First-principles data

Task: estimate the LAK result for Nb4CoSi (P4/mcc) (r2SCAN structure).
Answer: G/A (ballistic) across (001) 0.484 ×10¹⁵ S/m², G/A (ballistic) across (100) 0.399 ×10¹⁵ S/m², G/A (ballistic) across (110) 0.407 ×10¹⁵ S/m², G/A (ballistic) across (101) 0.458 ×10¹⁵ S/m² and G/A (ballistic) across (111) 0.449 ×10¹⁵ S/m²